1. Ge dangling bond (backed by two Ge and one Si) with added H near the interface of SiO2 on relaxed Si0.25Ge0.75(001), 0.5 Å into the Si0.25Ge0.75 from interface 2: r2SCAN meta-GGA (remark: one site in one model; shallow levels aren't counted; a lower structure may be missing) stable charge from the valence band maximum to the conduction band minimum of Si0.25Ge0.75 0.00 e